We ran DFT (r2SCAN) on missing O atom near the interface of amorphous HfO₂ with amorphous In₃GaZn₂O₈ (4.4 Å into the amorphous HfO2 from interface 1, at a site bonded to 3 Hf) (remark: one site in one model; shallow levels aren't counted; the defect moves or rebonds away from this site; a lower structure may be missing) and found that its stable charge across the gap of amorphous In3GaZn2O8 is 2 e.
We ran DFT (r2SCAN) on titanium substituting for indium near the interface of amorphous Al₂O₃ on amorphous In₃GaZn₂O₈ (2.3 Å into the amorphous In3GaZn2O8 from interface 1) (remark: one site in one model; shallow levels aren't counted) and found that its stable charge across the gap of amorphous In3GaZn2O8 is 1 e.